DFT results

At the r2SCAN ΔSCF on r2SCAN+rVV10 geometries level, an F atom (bonded to 2 Hf of the surface; F-surface Hf 2.11 to 2.14 Å) of the adsorbed product of the step WF5* → WF4* + F* (earlier: WF6 dissociates at its bond to F) on bare monoclinic HfO2(-111) (coverage 0.76 per nm²) (remark: not checked against measurements; the product may have lower forms) shows a core-level F 1s binding-energy shift (relative to F bonded to W in gaseous WF6) of -2.95 eV, an initial-state part of the F 1s shift (relative to F bonded to W in gaseous WF6) of -1.77 eV and a final-state (screening) part of the F 1s shift (relative to F bonded to W in gaseous WF6) of -1.18 eV. According to HSE06 ΔSCF on r2SCAN+rVV10 geometries, an F atom (bonded to C; F-C 1.31 Å) of intact adsorbed octafluorocyclobutane on clean (0001) surface of β-Si3N4 (adsorbate coverage of 0.67 per nm²) (remark: not checked against measurements; the surface is metastable, as it has a lower form; at best metastable, as a reacted form is lower) has a core-level F 1s binding-energy shift (relative to F bonded to C in gaseous C4F8) of 0.01 eV. According to RPBE ΔSCF on r2SCAN+rVV10 geometries, an F atom (bonded to Ti, and to Ru of the surface; F-Ti 1.91 Å, F-surface Ru 2.13 Å) of intact adsorbed TiF4 on bare Ru(0001) (coverage 0.99 per nm²) (remark: not checked against measurements) has a core-level F 1s binding-energy shift (relative to F bonded to Ti in gaseous TiF4, after adding the adsorbate-free surface's work function) of -3.70 eV. At the r2SCAN ΔSCF level, the Be_Ga-F_O associate in β-gallium oxide (charge 0, on the Ga site with 4 O at 1.84 to 1.87 Å and the O site with 3 Ga at 1.84 to 1.94 Å, atom: F with 2 Ga at 2.02 Å, 1 Be at 2.31 Å and 1 O at 2.59 Å, part of the defect) (remark: such values missed their lab check, which had only other elements) shows a core-level F 1s binding-energy shift (relative to F on O's site at charge +1) of -1.34 eV, an initial-state part of the F 1s shift (relative to F on O's site at charge +1) of -1.39 eV and a final-state (screening) part of the F 1s shift (relative to F on O's site at charge +1) of 0.05 eV.